First-principles data

- gaseous TaCl4(OSiH3), name: tetrachloro(siloxo)tantalum: ωB97M-V//ωB97X-D3(BJ) energy of the relaxed cation relative to the cation at the neutral geometry -1.15 eV, E(anion//anion) − E(anion//neutral) -0.34 eV